Formula & Symmetry & Case & Functional & Remark & Overall reaction energy per removed atom [eV] \\
\hline
(100)-oriented LiF surface & - & reaction Li* + F* + 2 NH3(g) → Li vacancy + LiF(NH3)2(g) at a top Li atom (originally bonded to 5 F), 1.18 nm² cell & RPBE//r²SCAN+rVV10 & not checked against measurements & 1.88 \\
α-AlF$_3$ (11-20) surface & - & reaction Al* + 3 F* + H2(g) → Al vacancy + AlHF2(g) + HF(g) at a top Al atom (originally bonded to 5 F), 1.39 nm² cell & r²SCAN+rVV10 & this method missed its lab check on which materials etch & 5.90 \\
fluorinated β-Ga$_2$O$_3$(010) with 11.6×10¹⁴ F/cm² & - & reaction Ga* + 3 F* + 2 SiH4(g) → Ga vacancy + GaH2F(g) + 2 SiH3F(g) at a top Ga atom (originally bonded to 3 F and 2 O), 1.37 nm² cell & ωB97M-V//r²SCAN+rVV10 & r2SCAN+rVV10 missed its lab check on which materials etch; the surface is metastable, as it has a lower form & 3.55 \\
fluorinated monoclinic HfO2(-111), with 18.3 F per nm² & - & reaction Hf* + 4 F* + 2 CO(g) → Hf vacancy + HfF4(CO)2(g) at a top Hf atom (originally bonded to already come out onto the surface, 6.3 Å from its site, and has 6 F), in a rebuilt form of the surface, 1.31 nm² cell & RPBE//r²SCAN+rVV10 & not checked against measurements; the surface has many rebuilt forms, and lower ones may exist; the surface is metastable, as it has a lower form & 0.89 \\
ScF$_3$(s) & Pm-3m & etch reaction ScF3(s) + 3 CH4(g) → Sc(CH3)3(g) + 3 HF(g) & RPBE//r²SCAN+rVV10 & only r2SCAN+rVV10 has a lab check's verdict & 10.40 \\
unmodified α-Al$_2$O$_3$(0001) surface & - & reaction Al* + 3 HCl(g) + 2 pyridine(g) → Al vacancy holding 3 H + AlCl3(py)2(g) (py = pyridine) at a top Al atom (originally bonded to 3 O), 1.37 nm² cell & HSE06-D3(BJ)//r²SCAN+rVV10 & not checked against measurements & -3.72 \\
(001)-oriented CuCl$_2$ surface & - & reaction Cu* + 2 Cl* + 2 N2H4(g) → Cu vacancy + CuCl2(N2H4)2(g) at a top Cu atom (originally bonded to 4 Cl), 1.67 nm² cell & RPBE//r²SCAN+rVV10 & not checked against measurements; a lower magnetic state may exist; its electronic state is in doubt & -0.36 \\
(01-12)-oriented InF$_3$ surface & - & reaction In* + 3 F* + 3 HBr(g) → In vacancy + InBr3(g) + 3 HF(g) at a top In atom (originally bonded to 6 F), 1.17 nm² cell & rev-vdW-DF2//r²SCAN+rVV10 & r2SCAN+rVV10 missed its lab check on which materials etch & 1.90 \\
LaF$_3$(s) & P-3c1 & etch reaction LaF3(s) + CH4(g) → LaF2(CH3)(g) + HF(g) & rev-vdW-DF2//r²SCAN+rVV10 & only r2SCAN+rVV10 has a lab check's verdict & 6.75 \\
HfF4(100) & - & reaction Hf* + 4 F* + 4 CH4(g) → Hf vacancy + Hf(CH3)4(g) + 4 HF(g) at a top Hf atom (originally bonded to 6 F), 1.52 nm² cell & RPBE//r²SCAN+rVV10 & r2SCAN+rVV10 missed its lab check on which materials etch & 10.36 \\
fluorinated bixbyite In2O3(111), with 3.4 F per nm² & - & reaction In* + 3 F* + 2 CO(g) → In vacancy + InF3(CO)2(g) at a top In atom (originally bonded to 3 O and 3 F), 1.78 nm² cell & ωB97M-V//r²SCAN+rVV10 & not checked against measurements & 5.79 \\
bare (-111) surface of monoclinic HfO$_2$ & - & reaction Hf* + 4 iPrOH(g) → Hf vacancy holding 4 H + Hf(OiPr)4(g) at a top Hf atom (originally bonded to 6 O), 1.31 nm² cell & RPBE//r²SCAN+rVV10 & r2SCAN+rVV10 missed its lab check on which materials etch; the last uptake includes an O atom's return to its site & -0.52 \\